Calculated properties

RuNaO2 (space group #12) by DFT (r2SCAN) -> mean-field critical temperature 570 K, Curie–Weiss temperature 570 K, width of the magnon spectrum 527 meV
C24H22Mn3N28 (space group #5) by r2SCAN+rVV10 -> mean-field critical temperature 90 K, Curie–Weiss temperature -59 K